Formula  Space group  Functional  Formation energy from the elements [eV per atom]
Co<sub>2</sub>Fe<sub>2</sub>Y  I4/mmm  DFT-r2SCAN  -0.04